According to r²SCAN, Nb₃Mo₃Al₂ [R32] has a reflectivity for light of wavelength 450 nm of 57 %, a reflectivity for light of wavelength 550 nm of 55 %, a reflectivity for light of wavelength 633 nm of 57 % and a reflectivity for light of wavelength 650 nm of 57 %.